First-principles data

According to r2SCAN+rVV10, the reaction SiMe3(NHSiMe3) → SiMe3* + NHSiMe3* (dissociative adsorption) on bare Si(100), with buckled dimers (p(2×2)) (1.18 nm² cell) (remark: this method missed its lab check on barriers) has a ΔE‡ relative to the adsorbed reactants of 0.36 eV, a ΔE‡ relative to separated reactants of -0.73 eV, an Ea,rev of 1.85 eV and a maximum cumulative rise in energy from any state to a later one on the reaction profile, net of any dips of 0.36 eV.
According to r2SCAN meta-GGA, an O atom (bonded to 1 In, 1 Ga and 1 Zn; 3.71 Å from the defect) at interstitial H (charge -1; as H on metal; nearest metals In at 1.8 Å, Ga at 1.9 Å, Ga at 2.3 Å, In at 2.6 Å and Ga at 3.7 Å) in amorphous In-Ga-Zn oxide (In:Ga:Zn = 3:2:1) (remark: not checked against measurements; a learned potential made the glass; usually not the lowest form at this charge; includes a lasting rearrangement of the glass; without the cell's charged background, about 0.2 eV higher per unit of positive charge; with the core hole its sign may differ) has an O 1s XPS binding energy shift (initial-state approximation) referenced to the mean of all O sites in the defect-free film of -0.22 eV and an O 1s binding energy shift in the initial-state approximation, relative to the same atom without the defect of -0.18 eV.
According to r2SCAN-D4//ωB97X-D3(BJ), the product complex of the gas-phase silylation Co(Me-amd)2 + SiH4 → Co(Me-amd)(SiH3) + HMe-amd (quartet; HMe-amd: N,N'-dimethylacetamidine, Me-amd: N,N'-dimethylacetamidinate) (remark: not checked against measurements) has an enthalpy change from the free reactants at 298 K of -8.1 kJ mol⁻¹.
According to HSE06 ΔSCF on r2SCAN+rVV10 geometries, a C atom (in a molecule with no bond to the surface; bonded to 2 H and 2 C) of intact adsorbed (3-aminopropyl)triethoxysilane on (0001)-oriented β-Si3N4 with surface concentrations of 6.0 × 10¹⁴ NH2/cm² and 6.0 × 10¹⁴ NH/cm² (surface coverage 0.67 nm⁻²) (remark: not checked against measurements) has a core-level C 1s binding-energy shift (relative to C bonded to 2 H and 2 C in gaseous APTES) of -0.84 eV.